r2SCAN with HSE06 band edges gives a NbB<sub>2</sub>/InAlAs<sub>2</sub>(001) stack (remark: this method failed a lab check: a barrier's change between two contacts on one III–V crystal; this method failed a lab check: a barrier's change between two nitrides or other such compounds on Si or Ge) an n-type Schottky barrier height of 0.569 eV and a p-type Schottky barrier height of 0.791 eV.
r2SCAN+rVV10 with HSE06 band edges gives YRh<sub>2</sub>(110) on top of Ga<sub>7</sub>Te<sub>10</sub>(01-12) (remark: this method failed a lab check: a barrier's change between two metals on one substrate) an n-type Schottky barrier height of 1.09 eV and a p-type Schottky barrier height of 0.395 eV.
r2SCAN+rVV10 with HSE06 band edges predicts that Co<sub>2</sub>MnGa(110) on top of GaAs(110) (remark: this method failed a lab check: a barrier's change between two metals on one substrate) has an n-type Schottky barrier height of 0.437 eV and a p-type Schottky barrier height of 0.869 eV.
r2SCAN+rVV10 with HSE06 band edges gives Ir(100) on top of AlNbO<sub>4</sub>(20-1) (remark: this method failed a lab check: a barrier's change between two metals on one substrate) an n-type Schottky barrier height of 2.79 eV and a p-type Schottky barrier height of 2.32 eV.
r2SCAN+rVV10 with HSE06 band edges gives Na(110) in contact with baddeleyite-structured ZrO<sub>2</sub>(−111) an n-type Schottky barrier height of 0.448 eV.
r2SCAN+rVV10 with HSE06 band edges gives CoSi<sub>2</sub>(111) on top of SnO<sub>2</sub>(100) (remark: this method failed a lab check: a barrier's change between two metals on one substrate) an n-type Schottky barrier height of 0.00736 eV and a p-type Schottky barrier height of 2.85 eV.
r2SCAN+rVV10 with HSE06 band edges predicts that Ag(111) on top of AlP(111)A (remark: this method failed a lab check: a barrier's change between two metals on one substrate) has an n-type Schottky barrier height of 0.860 eV and a p-type Schottky barrier height of 1.41 eV.
r2SCAN+rVV10 with HSE06 band edges gives Re(10-10) on top of Er<sub>2</sub>O<sub>2</sub>Se(01-11), coincidence cell 3 (remark: this method failed a lab check: a barrier's change between two metals on one substrate; 4f levels left out) an n-type Schottky barrier height of 1.30 eV and a p-type Schottky barrier height of 1.67 eV.
r2SCAN+rVV10 with HSE06 band edges gives Mg(0001) on top of K<sub>2</sub>Te(111) (remark: this method failed a lab check: a barrier's change between two metals on one substrate) an n-type Schottky barrier height of 1.43 eV and a p-type Schottky barrier height of 1.35 eV.
r2SCAN+rVV10 with HSE06 band edges gives Fm-3m Ag(110) on R3c Ag3AsS3(11-20) (remark: this method failed a lab check: a barrier's change between two metals on one substrate) an n-type Schottky barrier height of 1.26 eV and a p-type Schottky barrier height of 0.515 eV.
r2SCAN+rVV10 with HSE06 band edges predicts that Sb(0001) in contact with SrSnO<sub>3</sub>(001) has an n-type Schottky barrier height of 0.299 eV.
r2SCAN+rVV10 with HSE06 band edges predicts that LiPd(10-10) on top of NaHF<sub>2</sub>(01-12) (remark: this method failed a lab check: a barrier's change between two metals on one substrate) has an n-type Schottky barrier height of 3.11 eV and a p-type Schottky barrier height of 6.30 eV.
r2SCAN with HSE06 band edges gives a Mo/InP(001) stack (remark: this method failed a lab check: a barrier's change between two contacts on one III–V crystal; this method failed a lab check: a barrier's change between two nitrides or other such compounds on Si or Ge) an n-type Schottky barrier height of 0.329 eV and a p-type Schottky barrier height of 1.01 eV.
r2SCAN+rVV10 with HSE06 band edges predicts that Cmc21 MoP2(010) on P2/c ScTaO4(010) (remark: this method failed a lab check: a barrier's change between two metals on one substrate) has an n-type Schottky barrier height of 1.78 eV and a p-type Schottky barrier height of 4.01 eV.
r2SCAN with HSE06 band edges gives a Zn/ZnSe(001) stack (remark: this method failed a lab check: a barrier's change between two contacts on one III–V crystal; this method failed a lab check: a barrier's change between two nitrides or other such compounds on Si or Ge) an n-type Schottky barrier height of 0.636 eV and a p-type Schottky barrier height of 1.65 eV. Measurements on Zn on ZnSe find a Schottky barrier for electrons of 0.85 eV ((001) face, laterally homogeneous contact).
r2SCAN+rVV10 with HSE06 band edges gives TiN(100) on top of cubic GeTe(100) (remark: this method failed a lab check: a barrier's change between two metals on one substrate) an n-type Schottky barrier height of -0.0852 eV and a p-type Schottky barrier height of 0.367 eV.
r2SCAN+rVV10 with HSE06 band edges gives P4/nmm ZrS(001) on Fm-3m BaS(100) (remark: this method failed a lab check: a barrier's change between two metals on one substrate) an n-type Schottky barrier height of 0.769 eV and a p-type Schottky barrier height of 2.30 eV.
r2SCAN+rVV10 with HSE06 band edges gives Fm-3m Al(110) on P-62m CaP(10-10) (remark: this method failed a lab check: a barrier's change between two metals on one substrate) an n-type Schottky barrier height of 0.334 eV and a p-type Schottky barrier height of 0.692 eV.
r2SCAN+rVV10 with HSE06 band edges predicts that P21/m Nb2Se3(10-1) on Fm-3m TbN(100) (remark: this method failed a lab check: a barrier's change between two metals on one substrate; 4f levels left out) has an n-type Schottky barrier height of 0.458 eV and a p-type Schottky barrier height of 0.271 eV.
r2SCAN with HSE06 band edges gives Ti5Ge3 on CdZnTe2(110) (remark: this method failed a lab check: a barrier's change between two contacts on one III–V crystal; this method failed a lab check: a barrier's change between two nitrides or other such compounds on Si or Ge) an n-type Schottky barrier height of 0.225 eV and a p-type Schottky barrier height of 1.25 eV.
r2SCAN+rVV10 with HSE06 band edges gives CoAl(110) on top of Pb<sub>2</sub>O<sub>3</sub>(100) (remark: this method failed a lab check: a barrier's change between two metals on one substrate) an n-type Schottky barrier height of 0.744 eV and a p-type Schottky barrier height of 1.24 eV.
r2SCAN+rVV10 with HSE06 band edges predicts that Cu(111) on top of Mg<sub>2</sub>Si(111) (remark: this method failed a lab check: a barrier's change between two metals on one substrate) has an n-type Schottky barrier height of -0.0673 eV and a p-type Schottky barrier height of 0.605 eV.
r2SCAN+rVV10 with HSE06 band edges predicts that Cu<sub>3</sub>Au(111) in contact with La<sub>2</sub>SiO<sub>5</sub>(−101) has an n-type Schottky barrier height of 3.04 eV.
r2SCAN+rVV10 with HSE06 band edges gives CuAu<sub>3</sub>(110) on top of CdP<sub>2</sub>(100) (remark: this method failed a lab check: a barrier's change between two metals on one substrate) an n-type Schottky barrier height of 1.11 eV and a p-type Schottky barrier height of 1.01 eV.